First-principles data

GGA-PBEsol gives B2 MgAg an electrical resistivity of a square nanowire 8 nm wide at 300 K of 12.8 μΩ·cm.